Computed values

CaMg4In15 in P4/mmm
functional: r²SCAN
average volume per atom: 24.6 Å3/atom

K3H2Br in P-3m1
functional: r2SCAN+rVV10
average volume per atom: 26.6 Å3/atom

La<sub>8</sub>GeSe<sub>7</sub> in Fm-3m, #225
functional: r2SCAN+rVV10
average volume per atom: 28.5 Å3/atom

MgZnSi in F-43m, #216
functional: r²SCAN
average volume per atom: 18.6 Å3/atom

Ag7S2BrCl2 in Imm2
functional: r²SCAN
average volume per atom: 23.5 Å3/atom

La<sub>5</sub>MgIr<sub>3</sub>O<sub>16</sub> in P-1, #2
functional: r²SCAN
average volume per atom: 12.8 Å3/atom

RbGeSbBr<sub>6</sub> in P312, #149
functional: r2SCAN+rVV10
average volume per atom: 36.5 Å3/atom

NaSn<sub>2</sub>SbBr<sub>8</sub> in P2/m, #10
functional: r2SCAN+rVV10
average volume per atom: 33.1 Å3/atom

BaSr<sub>2</sub>Ga<sub>2</sub>Si<sub>2</sub> in Immm, #71
functional: r²SCAN
average volume per atom: 28.2 Å3/atom

Rh<sub>2</sub>AgZn<sub>3</sub> in P4/mmm, #123
functional: r²SCAN
average volume per atom: 14.0 Å3/atom

Ba<sub>3</sub>Ni<sub>4</sub>In<sub>4</sub> in I-43m, #217
functional: r²SCAN
average volume per atom: 24.2 Å3/atom

Sr<sub>2</sub>Au<sub>7</sub>Zn in P-4m2, #115
functional: r²SCAN
average volume per atom: 22.2 Å3/atom